r2SCAN with HSE06 band edges predicts that Pb on Bi's site in Bi2PdZrO6 (C2) (in the growth that favours it most) (remark: further charges may be stable) has a midgap formation energy of -0.06 eV. r²SCAN gives Au-197 Moessbauer spectrometry of Au1 Gd3 O6 (P-1) a quadrupole splitting (QS) at the Au site of 1.46 mm/s, a V_zz at the Au nucleus of 13.3 ×10²¹ V/m² and an EFG asymmetry (Au) of 0.48. r2SCAN + SOC gives electrons in Ba3AlSb3 (Cmce) (remark: The undoped crystal's own electrons and holes change the coefficient by 10 μV/K or more up to 10¹⁸ per cm³ at 600 K and up to 10¹⁹ at 900 K, and the second set's often at heavier doping and lower temperature too. Those values hang on the gap, and on giving electrons and holes the same relaxation time. r2SCAN usually makes a gap too narrow. HSE06 gives these bands a gap of 0.80 eV) a maximum S²σ/τ at 300 K of 4.1 ×10¹⁰ W/(m K² s), a maximum S²σ/τ at 600 K of 11 ×10¹⁰ W/(m K² s) and a maximum S²σ/τ at 900 K of 19 ×10¹⁰ W/(m K² s). r²SCAN predicts that the 197Au Mössbauer spectrum of Mg5Au2Ga5 (C2/m) has a quadrupole splitting (QS) at the Au site of 2.34 mm/s, a V_zz at the Au nucleus of 22.1 ×10²¹ V/m² and an EFG asymmetry (Au) of 0.01. r2SCAN with HSE06 band edges gives Ca_i in Ca2 O4 Sn1 (Imma) (growth conditions giving the lowest defect formation energy) (remark: further charges may be stable) a defect formation energy at the valence band maximum (q = +2) of -4.66 eV. r2SCAN + SOC gives Ca1 Mn1 O2 (R-3m) an orbital magnetic moment of manganese with spins along [0.50 1 −0.03] of 0.002 Bohr magnetons and an orbital moment μ_L of Mn with magnetisation parallel to [122] of 0.002 Bohr magnetons. r2SCAN + SOC predicts that Ni2Ir (Cm) has a magnetic anisotropy energy density of 7.75 MJ/m³, a magnetic anisotropy energy (MAE) of 0.58 meV per magnetic atom, a μ₀H_a of 26 T, a dimensionless magnetic hardness (κ) of 4.25 and a theoretical limit of the magnetic energy product (BH)_max of 107 kJ/m³. r2SCAN + SOC gives Fe3 Nb1 V2 (P4/mmm) an orbital magnetic moment of niobium with spins along c of -0.010 Bohr magnetons. r²SCAN gives Ag2 Au4 Sr1 (I4/mmm) a V_zz at the Au nucleus of -14.3 ×10²¹ V/m², an EFG asymmetry (Au) of 0.97, a magnitude of C_Q(Au) of 189 MHz and a highest Au NQR frequency of 108 MHz. r²SCAN gives NiAuS2 (P63/mmc) a V_zz at the Au nucleus of -45.1 ×10²¹ V/m² and an EFG asymmetry (Au) of 0.00. r²SCAN gives As1 O4 Tl3 (P63) an upper bound on the polarization switching barrier of 45.0 meV per atom, an upper limit on the depth of the polar energy well of 40.9 meV per atom and an energy difference ΔE (non-polar reference minus polar structure) of 40.9 meV per atom. r2SCAN+rVV10 shifted to the HSE06 gap gives HgTeCl (C2/m) a direct absorption coefficient at 589 nm of 5.7 per μm. r²SCAN gives Ca6 H2 N3 (C2/m) a formation enthalpy of -0.92 eV per atom. r²SCAN gives Ir2 Y3 Zn9 (Immm) a V_zz at the Ir nucleus of -13.3 ×10²¹ V/m², an EFG asymmetry (Ir) of 0.48, a magnitude of C_Q(Ir) of 262 MHz and a highest Ir NQR frequency of 136 MHz. r2SCAN+rVV10 gives cubic SrF2 (111) grown on MoTe2 monolayer (remark: an idealized interface; this method failed its lab check) a relaxed-ion interfacial 1/C of 6.3 m²/F and an added EOT (electronic + ionic response) of 2.2 Å. r2SCAN+rVV10 with HSE06 band edges gives Gd_Cd in Cd1 Cu2 Se2 Si1 Te2 (Fmm2) (growth conditions giving the lowest defect formation energy) a defect formation energy at the valence band maximum (q = +1) of 0.93 eV, a defect formation energy at the valence band maximum (q = 0) of 2.09 eV and a defect formation energy at the valence band maximum (q = -1) of 3.67 eV.